Computed values

r2SCAN+U and HSE06 predicts that FeAgCaF6 (P42nm, #102) has a maximum longitudinal piezoelectric stress coefficient of 0.11 C/m2, a maximum longitudinal piezoelectric coefficient d_33* of 1.9 pC/N, a maximum shear piezoelectric charge constant of 2.5 pC/N, a magnitude of the hydrostatic piezoelectric strain constant of 0.3 pC/N, an effective g_33 along the optimum direction of 34.4 mV m/N and a highest electromechanical coupling constant K² (thickness mode) of 0.2 %.
DFT (r2SCAN) predicts that SrGe2P2 (P42mc, #105) has a maximum longitudinal piezoelectric stress coefficient of 0.11 C/m2, a maximum longitudinal piezoelectric coefficient d_33* of 2.1 pC/N, a maximum shear piezoelectric charge constant of 5.3 pC/N, a magnitude of the hydrostatic piezoelectric strain constant of 0.0 pC/N, an effective g_33 along the optimum direction of 11.9 mV m/N and a highest electromechanical coupling constant K² (thickness mode) of 0.1 %.
DFT (r2SCAN) predicts that AlIn2F9 (P321, #150) has a maximum longitudinal piezoelectric stress coefficient of 0.28 C/m2, a maximum longitudinal piezoelectric coefficient d_33* of 3.6 pC/N, a maximum shear piezoelectric charge constant of 7.2 pC/N, a magnitude of the hydrostatic piezoelectric strain constant of 0.0 pC/N, an effective g_33 along the optimum direction of 67.8 mV m/N and a k²_max (thickness-shear mode) of 3.2 %.
DFT (r2SCAN) gives NbScO4 (Pnc2, #30) a maximum longitudinal piezoelectric stress coefficient of 2.46 C/m2, a maximum longitudinal piezoelectric coefficient d_33* of 15.2 pC/N, a maximum shear piezoelectric charge constant of 35.8 pC/N, a magnitude of the hydrostatic piezoelectric strain constant of 5.9 pC/N, an effective g_33 along the optimum direction of 57.9 mV m/N and a highest electromechanical coupling constant K² (thickness mode) of 9.7 %.
r2SCAN+rVV10 and r2SCAN gives BaCaCdSb2 (Cmc21) a maximum longitudinal piezoelectric stress coefficient of 0.38 C/m2, a maximum longitudinal piezoelectric coefficient d_33* of 8.0 pC/N, a maximum shear piezoelectric charge constant of 16.1 pC/N, a magnitude of the hydrostatic piezoelectric strain constant of 0.2 pC/N, an effective g_33 along the optimum direction of 46.9 mV m/N and a highest electromechanical coupling constant K² (thickness mode) of 1.4 %.
r2SCAN+rVV10 and r2SCAN predicts that HgTl2SiSe4 (I-42m, #121) has a maximum longitudinal piezoelectric stress coefficient of 0.54 C/m2, a maximum longitudinal piezoelectric coefficient d_33* of 25.9 pC/N, a maximum shear piezoelectric charge constant of 47.2 pC/N, a magnitude of the hydrostatic piezoelectric strain constant of 0.0 pC/N, an effective g_33 along the optimum direction of 107 mV m/N and a highest electromechanical coupling constant K² (thickness mode) of 2.7 %.
DFT (r2SCAN) predicts that Cd5B3O9F (Cm, #8) has a maximum longitudinal piezoelectric stress coefficient of 1.12 C/m2, a maximum longitudinal piezoelectric coefficient d_33* of 11.6 pC/N, a maximum shear piezoelectric charge constant of 21.3 pC/N, a magnitude of the hydrostatic piezoelectric strain constant of 6.9 pC/N, an effective g_33 along the optimum direction of 81.3 mV m/N and a highest electromechanical coupling constant K² (thickness mode) of 5.7 %.
r2SCAN+U and HSE06 gives MnIn2HfO6 (R3) a maximum longitudinal piezoelectric stress coefficient of 0.54 C/m2, a maximum longitudinal piezoelectric coefficient d_33* of 3.8 pC/N, a maximum shear piezoelectric charge constant of 7.7 pC/N, a magnitude of the hydrostatic piezoelectric strain constant of 2.0 pC/N, an effective g_33 along the optimum direction of 28.9 mV m/N and a highest electromechanical coupling constant K² (thickness mode) of 0.9 %.
r2SCAN+rVV10 and r2SCAN gives gamma-In2Se3 (P61) a maximum longitudinal piezoelectric stress coefficient of 0.23 C/m2, a maximum longitudinal piezoelectric coefficient d_33* of 6.3 pC/N, a maximum shear piezoelectric charge constant of 6.2 pC/N, a magnitude of the hydrostatic piezoelectric strain constant of 4.5 pC/N, an effective g_33 along the optimum direction of 37.6 mV m/N and a highest electromechanical coupling constant K² (thickness mode) of 0.8 %.
DFT (r2SCAN) gives Ba2Sc2O5 (Ima2) a maximum longitudinal piezoelectric stress coefficient of 0.49 C/m2, a maximum longitudinal piezoelectric coefficient d_33* of 4.4 pC/N, a maximum shear piezoelectric charge constant of 8.6 pC/N, a magnitude of the hydrostatic piezoelectric strain constant of 1.9 pC/N, an effective g_33 along the optimum direction of 27.6 mV m/N and a highest electromechanical coupling constant K² (thickness mode) of 0.9 %.
r2SCAN+U and HSE06 predicts that KFe(HPO3)2 (P63mc) has a maximum longitudinal piezoelectric stress coefficient of 0.37 C/m2, a maximum longitudinal piezoelectric coefficient d_33* of 8.8 pC/N, a maximum shear piezoelectric charge constant of 15.9 pC/N, a magnitude of the hydrostatic piezoelectric strain constant of 7.4 pC/N, an effective g_33 along the optimum direction of 160 mV m/N and a highest electromechanical coupling constant K² (thickness mode) of 5.6 %.
DFT (r2SCAN) gives MgCu2SiSeS3 (Cm, #8) a maximum longitudinal piezoelectric stress coefficient of 0.31 C/m2, a maximum longitudinal piezoelectric coefficient d_33* of 3.7 pC/N, a maximum shear piezoelectric charge constant of 6.8 pC/N, a magnitude of the hydrostatic piezoelectric strain constant of 0.8 pC/N, an effective g_33 along the optimum direction of 48.0 mV m/N and a highest electromechanical coupling constant K² (thickness mode) of 0.9 %.
DFT (r2SCAN) gives HgMg2S3 (Fdd2, #43) a maximum longitudinal piezoelectric stress coefficient of 0.42 C/m2, a maximum longitudinal piezoelectric coefficient d_33* of 7.5 pC/N, a maximum shear piezoelectric charge constant of 13.2 pC/N, a magnitude of the hydrostatic piezoelectric strain constant of 0.0 pC/N, an effective g_33 along the optimum direction of 86.0 mV m/N and a highest electromechanical coupling constant K² (thickness mode) of 2.1 %.
DFT (r2SCAN) gives LaTaO4 (Cmc21) a maximum longitudinal piezoelectric stress coefficient of 2.20 C/m2, a maximum longitudinal piezoelectric coefficient d_33* of 15.4 pC/N, a maximum shear piezoelectric charge constant of 20.4 pC/N, a magnitude of the hydrostatic piezoelectric strain constant of 4.5 pC/N, an effective g_33 along the optimum direction of 55.7 mV m/N and a highest electromechanical coupling constant K² (thickness mode) of 8.2 %.
DFT (r2SCAN) gives BaInAlF6 (P3m1) a maximum longitudinal piezoelectric stress coefficient of 1.45 C/m2, a maximum longitudinal piezoelectric coefficient d_33* of 26.6 pC/N, a maximum shear piezoelectric charge constant of 51.7 pC/N, a magnitude of the hydrostatic piezoelectric strain constant of 25.9 pC/N, an effective g_33 along the optimum direction of 136 mV m/N and a highest electromechanical coupling constant K² (thickness mode) of 19.5 %.
r2SCAN+U and HSE06 gives Ti3V2W(PO4)6 (R3) a maximum longitudinal piezoelectric stress coefficient of 0.09 C/m2, a maximum longitudinal piezoelectric coefficient d_33* of 0.8 pC/N, a maximum shear piezoelectric charge constant of 1.2 pC/N, a magnitude of the hydrostatic piezoelectric strain constant of 0.4 pC/N, an effective g_33 along the optimum direction of 9.4 mV m/N and a highest electromechanical coupling constant K² (thickness mode) of 0.1 %.